Mg(BF4)3 (space group P63/m) by HSE06 → calculated energy gap 0.00 eV
MnInZrSe₃ (space group Cmcm) by HSE06 → calculated energy gap 0.00 eV
C₂₈H₂₆Si₂ (space group P-1) by HSE06 → calculated energy gap 1.45 eV
Y₃Ni₃Si (space group C2/m) by r²SCAN → calculated energy gap 0.00 eV